Task: estimate the r2SCAN meta-GGA result for CoNiCu₁₀ intermetallic in C2/m.
Answer: mass density 9.169 g/cc, nearest-neighbor distance averaged over all atoms 2.509 Å, unit cell dimension a 8.394 Å, b 7.590 Å, cell length c 4.356 Å and β (conventional cell) 100.6 °

Q: What does r2SCAN meta-GGA give for Sr₂YAgS₄ (strontium yttrium silver sulfide) in P2/m?
A: The mass density is 4.262 g/cc, the nearest-neighbor distance averaged over all atoms is 2.832 Å, the unit cell dimension a is 7.058 Å, the b is 4.120 Å, the cell length c is 7.121 Å and the β (conventional cell) is 109.7 °.

Q: What does r2SCAN meta-GGA give for NiV in Pm-3m?
A: The mass density is 7.357 g/cc, the nearest-neighbor distance averaged over all atoms is 2.524 Å, the unit cell dimension a is 2.914 Å and the mean distance between the nickel site and the 8 closest atoms is 2.524 Å.

Task: estimate the HSE06 hybrid DFT result for CsNaLiP (cesium sodium lithium phosphide) in R3m.
Answer: mass density 2.627 g/cc, nearest-neighbor distance averaged over all atoms 2.910 Å, unit cell dimension a 4.634 Å, cell length c 19.76 Å and mean distance between the phosphorus site and the 6 closest atoms 2.752 Å

Task: estimate the DFT (PBEsol) result for Nb₂Co₃NiSi₄ (niobium cobalt nickel silicide) in C222.
Answer: mass density 7.076 g/cc, nearest-neighbor distance averaged over all atoms 2.315 Å, unit cell dimension a 5.054 Å, b 9.801 Å, cell length c 5.057 Å and mean separation ⟨d⟩ between nickel and its 4 closest neighbors 2.220 Å

Q: What does r2SCAN meta-GGA give for Cu2InAlOSe3 in P1?
A: The mass density is 5.464 g/cc, the nearest-neighbor distance averaged over all atoms is 2.150 Å, the unit cell dimension a is 5.431 Å, the b is 5.437 Å, the cell length c is 6.575 Å and the mean distance between the oxygen site and the 4 closest atoms is 2.051 Å.

Q: What does r2SCAN meta-GGA give for Cu₃Ir₄Si₂ (copper iridium silicide) in P3̄m1?
A: The mass density is 14.77 g/cc, the nearest-neighbor distance averaged over all atoms is 2.454 Å, the unit cell dimension a is 4.098 Å, the cell length c is 7.854 Å and the mean distance between the silicon site and the 8 closest atoms is 2.495 Å.

Task: estimate the DFT (PBEsol) result for Ca₄GeS₅ in I4.
Answer: mass density 2.972 g/cc, nearest-neighbor distance averaged over all atoms 2.717 Å, unit cell dimension a 8.853 Å, cell length c 5.608 Å and mean distance between the sulfur site and the 6 closest atoms 2.803 Å

Task: estimate the r2SCAN meta-GGA result for Cd₂SnPbSb₄ (cadmium tin lead antimonide) in I4̄.
Answer: mass density 6.016 g/cc, nearest-neighbor distance averaged over all atoms 2.840 Å, unit cell dimension a 6.602 Å, cell length c 13.14 Å, mean separation ⟨d⟩ between tin and its 4 closest neighbors 2.839 Å and mean separation ⟨d⟩ between lead and its 4 closest neighbors 2.924 Å

Task: estimate the r2SCAN meta-GGA result for TiSb₂Rh₉ in P3̄m1.
Answer: mass density 11.44 g/cc, nearest-neighbor distance averaged over all atoms 2.714 Å, unit cell dimension a 5.504 Å, cell length c 6.738 Å and mean distance between the antimony site and the 12 closest atoms 2.761 Å

Task: estimate the r2SCAN meta-GGA result for Mo2AuC in R-3m.
Answer: mass density 11.92 g/cc, nearest-neighbor distance averaged over all atoms 2.295 Å, unit cell dimension a 3.094 Å, cell length c 20.22 Å and mean distance between the molybdenum site and the 3 closest atoms 2.097 Å

Q: What does r2SCAN+D3(BJ) give for GeAlSbSe in P3m1?
A: The mass density is 4.535 g/cc, the nearest-neighbor distance averaged over all atoms is 2.490 Å, the unit cell dimension a is 3.933 Å, the cell length c is 8.209 Å and the mean distance between the aluminum site and the 4 closest atoms is 2.472 Å.

Task: estimate the r2SCAN meta-GGA result for Pd4SiGe3 in Pmm2.
Answer: mass density 7.006 g/cc, nearest-neighbor distance averaged over all atoms 2.443 Å, unit cell dimension a 2.848 Å, b 3.898 Å, cell length c 14.34 Å and mean distance between the palladium site and the 4 closest atoms 2.541 Å

Q: What does r2SCAN meta-GGA give for Hf₃Ta₅V₄ intermetallic in I4mm?
A: The mass density is 12.97 g/cc, the nearest-neighbor distance averaged over all atoms is 2.747 Å, the unit cell dimension a is 4.596 Å, the cell length c is 19.93 Å, the mean separation ⟨d⟩ between tantalum and its 14 closest neighbors is 3.060 Å and the mean separation ⟨d⟩ between hafnium and its 14 closest neighbors is 3.066 Å.

Q: What does r2SCAN meta-GGA give for CaPtCuGe2 in I-4m2?
A: The mass density is 8.130 g/cc, the nearest-neighbor distance averaged over all atoms is 2.626 Å, the unit cell dimension a is 4.215 Å, the cell length c is 10.21 Å and the mean distance between the platinum site and the 4 closest atoms is 2.474 Å.

Q: What does r2SCAN meta-GGA give for MgCdZnSe₃ (magnesium cadmium zinc selenide) in R3m?
A: The mass density is 4.688 g/cc, the nearest-neighbor distance averaged over all atoms is 2.531 Å, the unit cell dimension a is 4.175 Å, the cell length c is 30.91 Å and the mean distance between the selenium site and the 4 closest atoms is 2.565 Å.